Calculated properties

amorphous HfO2 with 6.7 OH per nm², HfCl4 adsorbed on a full inhibitor layer of 1,2-ethanedithiol (bound by ethanedithiol + OH* → C2H5S2* + H2O; 3.3 per nm²), less one molecule per cell,, 1.19 nm² cell, gas at 10 Pa by transition-state theory on HSE06-D3(BJ)//r2SCAN+rVV10 (remark: not checked against measurements; one patch of a glass that a learned potential made; with estimated vibrations) => log10 of the equilibrium fractional coverage by the intact molecule, ignoring reactions (250 °C) 0.0
ruthenium (0001) surface with an ordered (2×2) oxygen adlayer in hcp hollows at 1/4 monolayer coverage, HfCl4 adsorbed on a full inhibitor layer of (dimethylamino)trimethylsilane (bound by SiMe3(NMe2) → SiC3H9* + C2H6N*; 1.1 per nm²), surface cell area 1.76 nm², p = 10 Pa by transition-state theory on r2SCAN+rVV10 (remark: not checked against measurements; the inhibitors move aside, over an unknown barrier; with estimated vibrations) => log10 of the equilibrium fractional coverage by the intact molecule, ignoring reactions (250 °C) 0.0
bare W(110), H2O adsorbed on a full inhibitor layer of butyltrihydroxysilane (bound by Si(nBu)(OH)3 → SiC4H11O3* + ½ H2; 5.4 per nm²), 1.48 nm² cell, gas at 10 Pa by transition-state theory on optB88-vdW//r2SCAN+rVV10 (remark: r2SCAN+rVV10 missed its lab check on layers' densities and losses; includes a rearrangement of the surface) => log10 of the equilibrium fractional coverage by the intact molecule, ignoring reactions (250 °C) -6.1
bare TiN(100), bis(ethylcyclopentadienyl)ruthenium adsorbed on a full inhibitor layer of acetone (bound by acetone → C3H5O* + ½ H2; 3.4 per nm²), less one molecule per cell,, 1.78 nm² cell, gas at 10 Pa by transition-state theory on r2SCAN+rVV10 (remark: not checked against measurements; with estimated vibrations) => log10 of the equilibrium fractional coverage by the intact molecule, ignoring reactions (250 °C) -3.8